crystal	system	theory	remark	critical defect density n$_c$ for a 10% loss of lattice thermal conductivity (LTC) at 300 K [cm⁻³]	critical defect density n$_c$ for a 50% loss of lattice thermal conductivity (LTC) at 300 K [cm⁻³]
gallium arsenide	interstitial Cr (Cr$_\text{i}$), +1 charge state with 5 unpaired e⁻, excluding scattering by free carriers	PBEsol (partly with r²SCAN force constants) + T-matrix and Boltzmann transport	the same calculation in r2SCAN missed its lab check on dopants that give free carriers; the defect's scattering is probably a little low; leaves out scattering by the defect's spin or reorientation	9.7e+18	1.9e+20